DFT results

- cubic VNi$_{3}$Se$_{4}$ (P$\bar{4}$3m), $\mathrm{Cr_{V}}$ center, site fraction 1/4: r²SCAN+rVV10 (remark: doubtful: the cells may be in different spin or electronic states, so their differences needn't come from the stated change) substitutional energy 0.5 eV
- trigonal InGeO$_{3}$ (P$\bar{3}$1m), $\mathrm{Sn_{Ge}}$ center, site fraction 1/6: MACE-MPA-0 (machine-learned potential) substitutional energy 0.5 eV
- rhombohedral Au$_{5}$Sn (R32), $\mathrm{Co_{Sn}}$ center, site fraction 1/4: LDA (remark: doubtful: it includes the strain energy of another functional's geometry) substitutional energy 1.8 eV
- B1 InN, $\mathrm{Br_{N}}$ center, site fraction 1/16: PET-MAD-S 1.6 (machine-learned potential) substitutional energy 2.3 eV
- wolframite-type ScNbO$_{4}$ (P2/c), vanadium incorporated on the Sc sublattice, site fraction 1/4: HSE06 substitutional energy 2.7 eV
- PuNi5 (P6/mmm), Au substituting for Ni (6-fold site), 1 in 30: SevenNet-l3i5 (machine-learned potential) substitutional energy 0.8 eV
- SrVSi2O7 (Cmcm), N substituting for O (site 4 of 4), 1 in 28: GGA-PBEsol substitutional energy 3.2 eV
- trigonal ZrRuI$_{6}$ (P31m), $\mathrm{Ti_{Zr}}$ center, site fraction 1/6: r²SCAN+rVV10 (remark: doubtful: it includes the strain energy of another functional's geometry) substitutional energy 1.0 eV
- L12 NbRu$_{3}$, $\mathrm{Pd_{Ru}}$ center, site fraction 1/24: r²SCAN substitutional energy -0.4 eV
- tetragonal Hf$_{2}$AgCu (P4mm), $\mathrm{Zn_{Ag}}$ center, site fraction 1/8: r²SCAN substitutional energy -0.1 eV
- Rb2PbSnF6 (R3), S substituting for F (next to 1 Sn), 1 in 24: r²SCAN (remark: doubtful: a missing or small moment may come from starting with too little spin, or none) substitutional energy 3.6 eV
- A15 Nb3Al (Pm-3n), Ir substituting for Al, 1 in 8: r²SCAN+SOC substitutional energy -1.4 eV
- orthorhombic BaNiGa$_{2}$ (Cmcm), $\mathrm{Fe_{Ni}}$ center, site fraction 1/8: PET-OMat-S (machine-learned potential) substitutional energy 1.1 eV
- Ga7P3Sb4 (Cm), B substituting for Ga (site 1 of 7), 1 in 21: HSE06 (remark: doubtful: it includes the strain energy of another functional's geometry) substitutional energy 1.2 eV
- MgSiO$_{3}$ post-perovskite (Cmcm), $\mathrm{Pb_{Si}}$ center, site fraction 1/6: GGA-PBEsol (remark: doubtful) substitutional energy 7.5 eV
- tetragonal La$_{2}$NiAl$_{4}$Ge$_{2}$ (I4/mmm), $\mathrm{Sr_{La}}$ center, site fraction 1/8: GGA-PBEsol (remark: doubtful: it relaxed to a cell whose proportions differ from the given one's by over 8%) substitutional energy 0.7 eV
- tetragonal MnAu$_{4}$Al$_{2}$ (I4/mmm), $\mathrm{Mg_{Mn}}$ center, site fraction 1/4: WC (remark: doubtful: it includes the strain energy of another functional's geometry) substitutional energy -0.7 eV
- stannite Ag$_{2}$ZnSnTe$_{4}$, $\mathrm{Cd_{Zn}}$ center, site fraction 1/4: HSE06 (remark: doubtful: it includes the strain energy of another functional's geometry) substitutional energy 0.0 eV
- M-type LuTaO$_{4}$ (C2/c), $\mathrm{Ni_{Ta}}$ center, site fraction 1/4: r²SCAN substitutional energy 10.8 eV
- Pd3In7 (Im-3m), Ta substituting for In (7-fold site), 1 in 28: SevenNet-0 (machine-learned potential) substitutional energy 1.5 eV
- HfNiP (P-6m2), Fe substituting for Ni, 1 in 12: HSE06 substitutional energy 2.1 eV
- AgZn2MnS4 (I-42m), In substituting for Zn, 1 in 8: vdW-DF-C09 (remark: doubtful: it includes the strain energy of another functional's geometry) substitutional energy 0.1 eV
- tetragonal Sc$_{2}$Rh$_{4}$Pt$_{2}$B (I4/mmm), $\mathrm{Cl_{B}}$ center, site fraction 1/4: GGA-PBEsol substitutional energy 4.5 eV
- Mg3Zn5S5Se3 (Pm), P substituting for Se (site 3 of 3), 1 in 6: r²SCAN+rVV10 substitutional energy 2.4 eV
- orthorhombic BaMgTe$_{2}$O$_{7}$ (Ama2), $\mathrm{As_{O}}$ center (site 1 of 5), site fraction 1/28: r²SCAN substitutional energy 4.6 eV
- wurtzite MgSe (P6$_{3}$mc), $\mathrm{Sb_{Se}}$ center, site fraction 1/24: WC (remark: doubtful: it includes the strain energy of another functional's geometry) substitutional energy 3.6 eV
- triclinic ordered PbS$_{0.25}$Se$_{0.75}$ (P$\bar{1}$), $\mathrm{Sb_{S}}$ center, site fraction 1/4: r²SCAN+SOC (remark: doubtful: it includes the strain energy of another functional's geometry) substitutional energy 1.9 eV
- rhombohedral Ba$_{4}$N$_{2}$FBr (R$\bar{3}$m), $\mathrm{As_{N}}$ center, site fraction 1/8: r²SCAN+D3(BJ) substitutional energy -0.3 eV
- Ti2Pt2SSe7 (P3m1), Sb substituting for Se (site 6 of 7), 1 in 21: r²SCAN+D3(BJ) substitutional energy 1.9 eV
- Ru3CuAl6 (C2), Mn substituting for Cu, 1 in 4: GGA-PBEsol substitutional energy -0.3 eV
- Hf4SnC2Se (P-6m2), Br substituting for Se, 1 in 4: HSE06 (remark: doubtful) substitutional energy 1.6 eV
- rhombohedral Ca$_{2}$RhIn$_{3}$ (R$\bar{3}$m), $\mathrm{Ti_{Ca}}$ center, site fraction 1/8: HSE06 (remark: doubtful: it includes the strain energy of another functional's geometry) substitutional energy 1.4 eV